Computed values

* Mg3PdAg2 (space group P-3m1): DFT-r2SCAN mean atoms-in-molecules (AIM) basin volume for Mg 6.0 Å3, mean atoms-in-molecules (AIM) basin volume for Pd 29.5 Å3, mean atoms-in-molecules (AIM) basin volume for Ag 27.9 Å3
* Ta2VRh (space group Ama2): DFT-r2SCAN mean atoms-in-molecules (AIM) basin volume for Ta 15.6 Å3, mean atoms-in-molecules (AIM) basin volume for V 11.3 Å3, mean atoms-in-molecules (AIM) basin volume for Rh 20.7 Å3
* Ta2O3(SeO3)2 (space group P2_1/c): DFT-r2SCAN mean atoms-in-molecules (AIM) basin volume for Ta 9.1 Å3, mean atoms-in-molecules (AIM) basin volume for Se 16.4 Å3, mean atoms-in-molecules (AIM) basin volume for O 15.1 Å3
* TiTa2Nb (space group P4/mmm): DFT-r2SCAN mean atoms-in-molecules (AIM) basin volume for Ti 11.6 Å3, mean atoms-in-molecules (AIM) basin volume for Ta 20.9 Å3, mean atoms-in-molecules (AIM) basin volume for Nb 17.8 Å3